Calculated properties

| formula | case | theory | remark | result |
|---|---|---|---|---|
| In-Ga-Zn oxide (amorphous, 3:1:1 metal atomic ratio) | In atom (bonded to 5 O; 3.78 Å from the defect) at an O vacancy holding two H (charge 0; as two H on metals; the missing O was bonded to 2 In and 2 Zn; nearest metals Zn at 1.9 Å, In at 2.2 Å, Zn at 2.5 Å, In at 2.5 Å and Zn at 3.0 Å) | HSE06 on r2SCAN geometries | such values missed their lab check, which had only other elements; a learned potential made the glass | ¹¹⁵In nuclear quadrupole coupling constant (C_Q) 310 MHz |
| melt-quenched amorphous InGaZnO$_4$ (quench rate 270 K/ps) | In atom (bonded to 5 O at 2.04 to 2.24 Å) (the lower in coupling of 2 such), defect-free, quenched sample 3 | LAK on r2SCAN geometries | such values missed their lab check, which had only other elements; a learned potential made the glass | ¹¹⁵In nuclear quadrupole coupling constant (C_Q) -231 MHz |
| In-Ga-O in the amorphous phase (In:Ga at. ratio 1:1) | In atom (with a share of the trapped electrons; neighbours O at 2.08, 2.11 and 2.26 Å; nearest metal Ga at 2.65 Å; 3.22 Å from the defect) at interstitial H (charge -1; as a hydroxyl; nearest metals Ga at 2.5 Å, Ga at 2.5 Å, Ga at 2.5 Å, In at 2.5 Å and Ga at 3.1 Å) | LAK on r2SCAN geometries | such values missed their lab check, which had only other elements; a learned potential made the glass; metals trap two of the electrons, and in HSE06 such forms are almost never as stable as charge +1; includes a lasting rearrangement of the glass | ¹¹⁵In nuclear quadrupole coupling constant (C_Q) -423 MHz; electric-field-gradient (EFG) asymmetry η 0.79 |
| In-Ga-O in the amorphous phase (In:Ga at. ratio 3:1) | In atom (bonded to 5 O; to 6 O without the defect; 3.18 Å from the defect) at interstitial H (charge +1; as a hydroxyl; nearest metals Ga at 2.5 Å, In at 2.7 Å, Ga at 2.9 Å, Ga at 3.2 Å and In at 3.2 Å) | LAK on r2SCAN geometries | such values missed their lab check, which had only other elements; a learned potential made the glass | ¹¹⁵In nuclear quadrupole coupling constant (C_Q) -196 MHz |
| In-Zn-O in the amorphous phase (In:Zn at. ratio 5:1) | In atom (bonded to 4 O; 3.71 Å from the defect) at an O vacancy holding one H (charge +1; as H on metal; the missing O was bonded to 3 In; nearest metals In at 2.1 Å, In at 2.3 Å, In at 2.5 Å, In at 3.1 Å and In at 3.2 Å) | HSE06 on r2SCAN geometries | such values missed their lab check, which had only other elements; a learned potential made the glass | ¹¹⁵In nuclear quadrupole coupling constant (C_Q) -155 MHz |
| amorphous In$_2$O$_3$ | In atom (bonded to 5 O; 2.96 Å from the defect) at an O vacancy holding one H (charge +1; as H on metal; the missing O was bonded to 4 In; nearest metals In at 2.0 Å, In at 2.5 Å, In at 2.6 Å, In at 3.0 Å and In at 3.7 Å) | HSE06 on r2SCAN geometries | such values missed their lab check, which had only other elements; a learned potential made the glass | ¹¹⁵In nuclear quadrupole coupling constant (C_Q) 321 MHz |
| In-Ga-Zn oxide (amorphous, 2:2:1 metal atomic ratio) | In atom (bonded to 5 O; 2.78 Å from the defect) at interstitial H (charge -1; as a hydroxyl; nearest metals In at 2.6 Å, Ga at 2.7 Å, In at 2.8 Å, In at 2.9 Å and In at 2.9 Å) | LAK on r2SCAN geometries | such values missed their lab check, which had only other elements; a learned potential made the glass; the structure isn't a minimum in HSE06; metals trap two of the electrons, and in HSE06 such forms are almost never as stable as charge +1; includes a lasting rearrangement of the glass | ¹¹⁵In nuclear quadrupole coupling constant (C_Q) 264 MHz |
| In-Ga-Zn oxide (amorphous, 1:3:2 metal atomic ratio) | In atom (bonded to 5 O at 2.03 to 2.25 Å), defect-free, quenched sample 5 | r2SCAN | such values missed their lab check, which had only other elements; a learned potential made the glass | ¹¹⁵In nuclear quadrupole coupling constant (C_Q) -181 MHz; electric-field-gradient (EFG) asymmetry η 0.79 |
| In-Ga-Zn oxide (amorphous, 1:1:2 metal atomic ratio) | In atom (bonded to 6 O at 2.09 to 2.31 Å), defect-free, quenched sample 1 | r2SCAN | such values missed their lab check, which had only other elements; a learned potential made the glass; the sign means little, as η is near 1 | ¹¹⁵In nuclear quadrupole coupling constant (C_Q) 221 MHz; electric-field-gradient (EFG) asymmetry η 0.96 |
| In-Ga-Zn oxide (amorphous, 5:1:6 metal atomic ratio) | In atom (bonded to 5 O; 3.85 Å from the defect) at an O vacancy holding one H (charge +1; as H on metal; the missing O was bonded to 1 In, 1 Ga and 1 Zn; nearest metals Ga at 1.8 Å, Zn at 2.0 Å, In at 2.5 Å, Zn at 3.3 Å and In at 3.8 Å) | HSE06 on r2SCAN geometries | such values missed their lab check, which had only other elements; a learned potential made the glass | ¹¹⁵In nuclear quadrupole coupling constant (C_Q) 339 MHz |
| In-Ga-Zn oxide (amorphous, 1:1:4 metal atomic ratio) | In atom (bonded to 5 O; to 6 O without the defect; 3.58 Å from the defect) at an O vacancy holding one H (charge +1; as H on metal; the missing O was bonded to 4 Zn; nearest metals Zn at 2.0 Å, Zn at 2.0 Å, Zn at 2.0 Å, Zn at 3.0 Å and Zn at 3.4 Å) | HSE06 on r2SCAN geometries | such values missed their lab check, which had only other elements; a learned potential made the glass | ¹¹⁵In nuclear quadrupole coupling constant (C_Q) -197 MHz |
| amorphous In-Zn oxide (In:Zn = 1:1) | In atom (bonded to 6 O; 2.85 Å from the defect) at interstitial H (charge +1; as a hydroxyl; nearest metals In at 2.6 Å, In at 2.6 Å, In at 2.7 Å, In at 2.8 Å and In at 2.8 Å) | HSE06 on r2SCAN geometries | such values missed their lab check, which had only other elements; a learned potential made the glass; includes a lasting rearrangement of the glass | ¹¹⁵In nuclear quadrupole coupling constant (C_Q) 303 MHz |
| In-Ga-Zn oxide (amorphous, 4:2:3 metal atomic ratio) | In atom (bonded to 6 O at 2.09 to 2.25 Å) (the higher in coupling of 2 such), defect-free, quenched sample 2 | HSE06 on r2SCAN geometries | such values missed their lab check, which had only other elements; a learned potential made the glass; the sign means little, as η is near 1 | ¹¹⁵In nuclear quadrupole coupling constant (C_Q) 208 MHz |
| In-Ga-Zn oxide (amorphous, 5:1:3 metal atomic ratio) | In atom (neighbours O at 2.07, 2.18, 2.19, 2.29 and 2.47 Å; H at 1.83 Å; nearest metal Zn at 2.86 Å; 1.83 Å from the defect) at interstitial H (charge -1; as H on metal; nearest metals In at 1.8 Å, Zn at 1.9 Å, In at 2.3 Å, Ga at 2.5 Å and Zn at 3.4 Å) | r2SCAN | such values missed their lab check, which had only other elements; a learned potential made the glass; usually not the lowest form at this charge | ¹¹⁵In nuclear quadrupole coupling constant (C_Q) -288 MHz; electric-field-gradient (EFG) asymmetry η 0.02 |
| amorphous In-Ga-Zn oxide (In:Ga:Zn = 2:1:1) | In atom (bonded to 6 O and 1 H; to 6 O without the defect; 2.44 Å from the defect) at interstitial H (charge -1; as H on metal; nearest metals Zn at 1.6 Å, In at 2.0 Å, In at 2.4 Å, Zn at 2.8 Å and Ga at 3.7 Å) | r2SCAN | such values missed their lab check, which had only other elements; a learned potential made the glass; usually not the lowest form at this charge; includes a lasting rearrangement of the glass | ¹¹⁵In nuclear quadrupole coupling constant (C_Q) 211 MHz; electric-field-gradient (EFG) asymmetry η 0.70 |
| In-Zn-O in the amorphous phase (In:Zn at. ratio 2:1) | In atom (bonded to 6 O; 3.61 Å from the defect) at interstitial H (charge -1; as H on metal; nearest metals Zn at 1.6 Å, Zn at 1.7 Å, In at 3.0 Å, Zn at 3.3 Å and In at 3.4 Å) | r2SCAN | such values missed their lab check, which had only other elements; a learned potential made the glass; usually not the lowest form at this charge | ¹¹⁵In nuclear quadrupole coupling constant (C_Q) -227 MHz; electric-field-gradient (EFG) asymmetry η 0.55 |
| In-Ga-Zn oxide (amorphous, 3:1:2 metal atomic ratio) | In atom (bonded to 5 O; 2.79 Å from the defect) at interstitial H (charge -1; as H on metal; nearest metals In at 1.7 Å, Zn at 2.4 Å, Zn at 2.4 Å, Zn at 2.5 Å and In at 2.8 Å) | r2SCAN | such values missed their lab check, which had only other elements; a learned potential made the glass; usually not the lowest form at this charge | ¹¹⁵In nuclear quadrupole coupling constant (C_Q) 215 MHz; electric-field-gradient (EFG) asymmetry η 0.70 |
| In-Ga-O in the amorphous phase (In:Ga at. ratio 2:1) | In atom (bonded to 5 O; 3.20 Å from the defect) at interstitial H (charge +1; as a hydroxyl; nearest metals Ga at 2.4 Å, In at 2.7 Å, Ga at 2.8 Å, Ga at 3.0 Å and In at 3.2 Å) | LAK on r2SCAN geometries | such values missed their lab check, which had only other elements; a learned potential made the glass | ¹¹⁵In nuclear quadrupole coupling constant (C_Q) -215 MHz |
| amorphous In-Ga-Zn oxide (In:Ga:Zn = 10:1:1) | In atom (neighbours O at 2.08, 2.11, 2.11, 2.24, 2.29 and 2.52 Å; nearest metal Ga at 3.18 Å; 2.52 Å from the defect) at interstitial H (charge +1; as a hydroxyl; nearest metals In at 2.5 Å, In at 2.6 Å, In at 2.7 Å, In at 2.9 Å and In at 3.1 Å) | LAK on r2SCAN geometries | such values missed their lab check, which had only other elements; a learned potential made the glass; includes a lasting rearrangement of the glass | ¹¹⁵In nuclear quadrupole coupling constant (C_Q) -245 MHz; electric-field-gradient (EFG) asymmetry η 0.55 |
| amorphous In-Ga-Zn oxide (In:Ga:Zn = 4:1:1) | In atom (bonded to 6 O; 3.26 Å from the defect) at interstitial H (charge -1; as a hydroxyl; nearest metals Zn at 2.2 Å, In at 2.4 Å, In at 2.6 Å, Ga at 2.7 Å and Zn at 3.2 Å) | HSE06 on r2SCAN geometries | such values missed their lab check, which had only other elements; a learned potential made the glass; the structure isn't a minimum in HSE06; metals trap two of the electrons, and in HSE06 such forms are almost never as stable as charge +1; includes a lasting rearrangement of the glass | ¹¹⁵In nuclear quadrupole coupling constant (C_Q) 104 MHz |
| amorphous In-Zn oxide (In:Zn = 1:3) | In atom (bonded to 5 O; 3.23 Å from the defect) at an O vacancy (charge +2; the missing O was bonded to 2 In and 2 Zn; nearest metals In at 2.2 Å, Zn at 2.5 Å, Zn at 2.5 Å, In at 2.7 Å and In at 3.2 Å) | r2SCAN | such values missed their lab check, which had only other elements; a learned potential made the glass | ¹¹⁵In nuclear quadrupole coupling constant (C_Q) 106 MHz; electric-field-gradient (EFG) asymmetry η 0.34 |
| amorphous In-Zn oxide (In:Zn = 1:2) | In atom (bonded to 5 O; 3.97 Å from the defect) at an O vacancy (charge +2; the missing O was bonded to 4 In; nearest metals In at 2.4 Å, In at 2.4 Å, In at 2.5 Å, In at 2.7 Å and Zn at 3.0 Å) | r2SCAN | such values missed their lab check, which had only other elements; a learned potential made the glass; the structure isn't a minimum in HSE06 | ¹¹⁵In nuclear quadrupole coupling constant (C_Q) 247 MHz; electric-field-gradient (EFG) asymmetry η 0.73 |